First-principles data

At the vdW-DF-cx level, CoPtCu10 [C2/m] shows a magnetic moment of 0.10 μ_B/atom. According to r2SCAN-L, ScNb2Mn3 [P4/mmm] (pressurized to 2 GPa) (remark: doubtful: the cells may be in different spin or electronic states, so their differences needn't come from the stated change) has a magnetic moment of 0.25 μ_B/atom.